Computed values

Cu₂ScAlCl₈ (C2)
functional: PBEsol+D3(BJ)-ATM
remark: doubtful
CBM effective mass: 5.46 m₀

AgIn₂Sb (Cm)
functional: PET-OMAD-S (machine-learned potential)
mean atomic volume: 23.6 Å^3/atom

FeAs₂O (Pmc2₁), uniaxial [100] strain of -1.2%
functional: HSE06+D3(BJ)
net magnetization: 0.00 μB per atom

Bi₂Sb₂SSeTe₄ (Cm), uniaxial [001] strain of -1%
functional: r2SCAN+D3(BJ)
remark: without LO-TO splitting
ω_max(Γ): 223 cm^-1